First-principles data

Calculations on interstitial Ga near the interface of amorphous Al2O3 on amorphous InGaZn4O7 (0.2 Å into the amorphous Al2O3 from interface 1, bonded to 4 O at charge +3, bonded to 3 O + 2 Zn at charge +1, Fermi level at the VBM of amorphous InGaZn4O7, against α-Ga) with HISS (remark: one site in one model; not converged with the cell's size; a hybrid's energy for a metal is a doubtful reference; not checked against measurements) yield a formation energy (charge +2) of -4.48 eV.